Calculated properties

* orthorhombic BeSnN₂ [Pna2₁], T/K = 600: r²SCAN a-axis lattice thermal conductivity 6.9 W/m-K, lattice thermal conductivity along the b axis 8.4 W/m-K, LTC along the c-axis 8.5 W/m-K
* BaNiRuO6 [C2]: r2SCAN+U calculated VBM–CBM gap 0.38 eV
* orthorhombic ZnSiO₃ pyroxene: r²SCAN root mean square displacement (RMSD) of Zn along the crystallographic a axis at 298 K 0.077 Å, b-axis RMS displacement of Zn at 298 K 0.094 Å, rms displacement of Zn along c at 298 K 0.099 Å, root mean square displacement (RMSD) of Si along the crystallographic a axis at 298 K 0.065 Å, b-axis RMS displacement of Si at 298 K 0.067 Å, rms displacement of Si along c at 298 K 0.075 Å
* wurtzite-stannite Cu₂ZnSiSe₄: r²SCAN dE_g/dT due to thermal expansion at room temperature -0.12 meV/K, ΔE_g from zero-point lattice expansion -22 meV, ΔE_g(300 K) from thermal expansion (incl. zero-point) -44 meV
* orthorhombic BaMoOF₄ [Pbcm]: r2SCAN+U (remark: without LO-TO splitting) highest optical phonon frequency at Γ 688 cm^-1
* MnAl2AsO8 [Cmmm], at 600 K: r2SCAN+U median MFP of heat-carrying phonons 23 nm, v_median of heat-carrying phonons 4.7 km/s, τ_median of heat-conducting phonons 4.2 ps
* CaTi2SnO6 [Amm2], holes: r2SCAN + spin-orbit coupling S (300 K, doping 1e+18 cm⁻³) 573 μV K⁻¹, S (300 K, doping 1e+19 cm⁻³) 376 μV K⁻¹, S (300 K, doping 1e+20 cm⁻³) 183 μV K⁻¹, S (300 K, doping 1e+21 cm⁻³) 47 μV K⁻¹
* YAlIrO6 [P-31c], at 600 K: r²SCAN lattice contribution to the thermal conductivity 4.2 W/m-K, lattice thermal conductivity κ_l in the absence of isotopic disorder 4.2 W/m-K, phonon thermal conductivity for a grain size of 100 nm 3.3 W/m-K, phononic thermal diffusivity 1.3 mm²/s, volumetric heat capacity at constant volume 3.22 MJ/(m³ K), heat-capacity-weighted mean anharmonic linewidth relative to frequency (%) 2.7